Simulation summary

crystal, functional, remark, "relative energy of substitutional Co, referenced to the most stable Co state there [eV]"
intergranular cobalt diffusion along the Σ3(112)[1-10] symmetrical tilt boundary in fcc copper, DFT-PBEsol, the same calculation in r2SCAN missed its lab check, 0.00